formula	space group	functional	volume [Å3/atom]
ScGaAl₂N₄	P4mm, No. 99	GGA-PBEsol	9.4